Calculated properties

Formula & Space group & System & Theory & Remark & Result \\
\hline
orthorhombic AgAl3 & Pmmn & - & PET-OMAD-S (machine-learned potential) & - & atomic volume 16 Å3/atom \\
orthorhombic LiAlSe2 (lithium aluminum selenide) & Pna2_1 & (010) surface plane, 16.5 Å thick layer & optB88-vdW & doubtful: it includes the strain energy of another functional's geometry & specific surface energy 0.6 J m⁻² \\
BaMgAsF & - & (100) surface slab, ≈11-Å-thick layer with the outermost As substituted by Bi, indices in the ordered crystal's lattice basis & HISS & - & calculated minimum direct energy gap 0.973 eV \\
tetragonal Ta8Cr (110) & I4/mmm & 20.6 Å thick layer & vdW-DF3-opt2 & doubtful: it includes the strain energy of another functional's geometry & specific surface energy 2.6 J m⁻² \\
rhombohedral Ba2SrLa4O9 & R3 & - & PBEsol & - & electron band mass 0.56 m₀ \\
tetragonal WRu2Pt & P4/mmm & V_Pt^0 center, relative to the pure elements, supercell of 32 atoms & PET-OMat-S (machine-learned potential) & - & defect formation enthalpy ΔH_f 3.7 eV \\
tetragonal CaPtCuGa2 (100) & I-4m2 & 8.2 Å thick layer & r²SCAN+SOC & doubtful: it includes the strain energy of another functional's geometry & specific surface energy 1.0 J m⁻² \\
CN & Pnnm & Ga substituting for N, 1 in 24 & r²SCAN+rVV10 & - & calculated maximum bandgap in the neighbourhood of the Fermi energy 3.151 eV; calculated energy gap between occupied and unoccupied states 3.151 eV \\
TaWMo2Co12 & P-6m2 & Nb substituting for Mo, 1 in 6 & PBEsol & - & substitution energy E_sub -0.5 eV \\
monoclinic HgZnSeTe & Pm & V_Te^0 center (next to 2 Hg and 2 Zn), 24 atoms/cell & HSE06 & - & calculated maximum bandgap in the neighbourhood of the Fermi energy 0.948 eV; calculated energy gap between occupied and unoccupied states 0.948 eV \\
stannite copper cadmium tin selenide & - & Ni_Sn center, 1-in-4 replacement & r2SCAN & - & net spin magnetization integrated over the cell 2.002 μ_B; largest local magnetic moment (spin contribution) 1.218 μ_B \\
monoclinic Pt7Ag4 (100) & C2/m & 8.9 Å thick layer & r²SCAN+SOC & - & mean density of states in a window of roughly ±0.2 eV centred on E_F 0.877 states/eV per atom \\
WCo & R-3m & - & r2SCAN & - & atomic volume 14 Å3/atom \\
tetragonal Pd3Ge & I4/mcm & V_Ge^0 center, 32-atom simulation cell, Ge-rich chemical potentials & HSE06 & doubtful: it includes the strain energy of another functional's geometry & defect formation enthalpy ΔH_f 3.2 eV \\
monoclinic Au4In2Sb & P2_1/m & In_i^0 center, 28 atoms/cell & r2SCAN & - & maximum atomic displacement in the host lattice 0.790 Å \\
NiAg2Cu5 & Cm & - & SevenNet-l3i5 (machine-learned potential) & - & atomic volume 13 Å3/atom \\
monoclinic VB3 & C2/m & Vac_B^0 center (7-fold site), 24-atom simulation cell, V-rich chemical potentials & r2SCAN & - & defect formation enthalpy ΔH_f 2.0 eV \\
4Hb-tantalum(IV) sulfide & - & free-standing 2D crystal, number of layers: 1 & r²SCAN+D3(BJ) & - & mean density of states in a window of roughly ±0.2 eV centred on E_F 0.511 states/eV per atom \\
hexagonal Nb3CN2 & P-6m2 & P_N center (site 2 of 3), 1-in-16 replacement & r²SCAN+D3(BJ) & - & mean density of states in a window of roughly ±0.4 eV centred on E_F 0.399 states/eV per atom \\
orthorhombic CsAlH2 (100) & Cmcm & 5.9 Å thick layer & PBEsol & - & ionization energy 2.0 eV \\
CsC2N5 & C2/c & - & HSE06 & doubtful: it relaxed to a cell whose proportions differ from the given one's by over 8% & calculated maximum bandgap in the neighbourhood of the Fermi energy 5.919 eV; calculated energy gap between occupied and unoccupied states 5.919 eV \\
orthorhombic Y2Au3Ga4Al & C222 & - & r2SCAN & - & a-axis length 5.821 Å; lattice constant b 5.851 Å; lattice parameter c 11.28 Å \\
tetragonal HfCu4Zn4 (100) & I4/mmm & 8.4 Å thick layer & r2SCAN & - & calculated E_gap 0.0 eV \\
orthorhombic Mg5La6Ag & Cmmm & - & PET-OMAD-S (machine-learned potential) & doubtful: it relaxed to a cell whose proportions differ from the given one's by over 8% & lowest q = 0 optical phonon frequency ν_opt (minus sign if imaginary) -38.82 cm⁻¹ \\